intermetallic Sc$_{3}$CrMn$_{8}$ [P1] | r2SCAN meta-GGA | plasma frequency 0.90 eV | Fermi velocity v$_{F}$ (rms) 0.87 ×10⁵ m/s | interconnect figure of merit ρλ 56.9 ×10⁻¹⁶ Ω m² | minimum unscreened plasma frequency 0.82 eV | largest principal plasma frequency 0.99 eV | ρ × λ (best axis) 47.2 ×10⁻¹⁶ Ω m²
ordered ZnTe$_{0.25}$Se$_{0.75}$ [R3m] | GW (G0W0 from r2SCAN) | calculated smallest valence-to-conduction band separation at the same k-point 1.82 eV | Z factor at the valence band edge 0.79 | Z factor at the conduction band edge 0.81 | calculated electronic band gap E$_{g}$ with SOC included 1.55 eV | calculated smallest same-k valence-to-conduction gap with SOC 1.55 eV